Calculated properties

PBE gives rock-salt TiN (Fm-3m) (+1.5% biaxial strain in the (110) plane) a density of 5.245 g/cm³, a mean distance to the nearest neighbour of 2.131 Å, a shortest distance from N to its first shell of neighbours of 2.131 Å, a longest distance from N to its first shell of neighbours of 2.156 Å and a strain normal to the (110) plane of -0.869 %. In experiments on unstrained TiN (Fm-3m), the density is 5.39 g/cm³.